Computed values

When the gas-phase reaction AlH3 → AlH + H2 is calculated with transition-state theory on ωB97M(2)//PBE0-D3(BJ) with Lindemann falloff (remark: the same calculation in ωB97M-V missed its lab check on main-group rates), the log10 of the first-order rate constant in s⁻¹ at 300 °C under 100 Pa of N2 is -14.7. We ran transition-state theory on ωB97M(2)//PBE0-D3(BJ) on the gas-phase reaction GaH2(NEtMe) → GaH2(NHMe) + C2H4 (remark: not checked against measurements) and found that its log10(k∞/s⁻¹) at 200 °C is -20.7, its log10(k∞/s⁻¹) at 300 °C is -14.7 and its log10(k∞/s⁻¹) at 400 °C is -10.5. When the isolated neutral Rh–Au diatomic system (lowest electronic state identified) is calculated with scalar-relativistic r²SCAN, the highest occupied molecular orbital (HOMO) energy at r = 0.4 Å is -4.30 eV, the highest occupied molecular orbital (HOMO) energy at r = 0.45 Å is -4.08 eV, the highest occupied molecular orbital (HOMO) energy at r = 0.5 Å is -4.86 eV, the highest occupied molecular orbital (HOMO) energy at r = 0.6 Å is -5.67 eV, the highest occupied molecular orbital (HOMO) energy at r = 0.7 Å is -5.40 eV and the highest occupied molecular orbital (HOMO) energy at r = 0.8 Å is -5.24 eV. We ran PBEsol (partly with r²SCAN force constants) + T-matrix and Boltzmann transport on O substituting for N in beta-Si3N4 (space group P63/m, hexagonal) (N site at Wyckoff 2c (3-fold axis), q = +1, without phonon–carrier scattering, defect density 1e20 cm⁻³, orientational average) (remark: the same calculation in r2SCAN missed its lab check on dopants that give free carriers; the defect's scattering is probably a little low; this method makes the pure crystal's conductivity far too high) and found that its κ_L (300 K, defect IFC perturbation only) is 150 W/mK.